crystal & symmetry & method & calculated band gap [eV] \\
\hline
InAlPSb & P3m1 & B3LYP & 1.1 \\